| Compound | Case | Theory | Remark | Result |
|---|---|---|---|---|
| wurtzite beryllium oxide | Zn on the Be site (Zn_Be), dopant-favourable growth limit, (Δμ_Zn, Δμ_Be) = (0, -2.67) eV with respect to the elements | r2SCAN with HSE06 band edges | not converged with the cell's size; not checked against measurements | formation energy with Fermi level at valence band top (charge 0) 1.10 eV; formation energy with Fermi level at valence band top (charge -1) 10.05 eV; formation energy with Fermi level at valence band top (charge -2) 18.42 eV; formation energy with Fermi level in mid gap 1.10 eV |
| substitutional Ta on the B site (Ta_B) in freestanding monolayer h-BN | - | dielectric-dependent range-separated hybrid r2SCAN | such values missed their lab check | transition level above valence band (+2/+1) -0.33 eV; transition level relative to the vacuum level (+2/+1) -8.17 eV; transition level above valence band (+1/0) 3.57 eV; transition level relative to the vacuum level (+1/0) -4.27 eV; transition level above valence band (0/-1) 6.28 eV; transition level relative to the vacuum level (0/-1) -1.56 eV |
| low-density amorphous structure of InGaZnO4 at 5.24 grams per cubic centimetre | In atom (neighbours O at 2.05, 2.17, 2.18, 2.20, 2.32 and 2.60 Å; nearest metal Zn at 3.13 Å; 4.5 Å from the defect) at an O vacancy (charge +1; the missing O was bonded to 2 Ga and 1 Zn; nearest metals Ga at 1.8 Å, Ga at 1.8 Å, Zn at 2.2 Å, Ga at 3.2 Å and In at 3.4 Å) | LAK on r2SCAN geometries | a learned potential made the glass; this form is never the stable one in HSE06 | net s spin on the atom (in its PAW sphere) 0.003 electrons; net p spin on the atom (in its PAW sphere) 0.001 electrons; net d spin on the atom (in its PAW sphere) 0.001 electrons |
| RuCp2 adsorbed on hydroxylated α-Al2O3(0001), with 15.3 bridging OH per nm² | not dissociated, surface concentration 0.73E14 cm-2 | r2SCAN+rVV10 | not checked against measurements | adsorption energy (negative if bound) -0.83 eV |